{"compound": "PdRhLaSbAs", "space_group": "P4/nmm, #129", "system": "(100) surface, 13.4 Å thin film", "method": "r2SCAN+SOC", "density of states within about 0.2 eV of the Fermi energy [states/eV per atom]": 0.513}